Ga-doped Si (1.5×10¹³ cm⁻³) under +0.3% strain
functional: VASP (r²SCAN)
binding energy: 43.5 meV
rms radius r_rms: 2.53 nm
freeze-out temperature: 52.1 K

Al-doped Si (4×10¹³ cm⁻³) under +0.6% strain
functional: VASP (PBEsol)
binding energy: 37.5 meV
rms radius r_rms: 2.79 nm

GaAs containing 1.5×10¹⁴ Ge atoms/cm³ and strained by +0.4%
functional: VASP (r²SCAN)
binding energy: 26.9 meV
rms radius r_rms: 3.61 nm
freeze-out temperature: 46.3 K

GaP with 1×10¹³ cm⁻³ Mg at +0.6% strain
functional: VASP (PBEsol)
binding energy: 42.7 meV
rms radius r_rms: 2.61 nm